Calculated properties

PbGaO(BO3) (Pnma, No. 62) | r2SCAN shifted to the HSE06 gap | direct-transition absorption onset at α = 1 × 10⁴ cm⁻¹ 4.82 eV | theoretical onset–gap separation (E_onset − E_gap) 0.46 eV | direct-transition absorption onset at α = 10 × 10⁴ cm⁻¹ 4.95 eV | direct optical absorption coefficient α at λ = 589 nm 0.00 per μm | ideal solar cell efficiency for a 0.5 μm thick absorber with direct absorption only 0.0 %
C14H9LaN2O10 (P-1, No. 2) | r2SCAN+rVV10 | electron effective mass parallel to the layers 8.8 mₑ | electron effective mass for density of states calculations 5.9 mₑ | effective density of states at the conduction band edge at 300 K 3.6e+20 cm⁻³ | energy distance from the lowest conduction band to the next 0.15 eV | effective mass of holes 9.1 mₑ | hole effective mass parallel to the layers 12 mₑ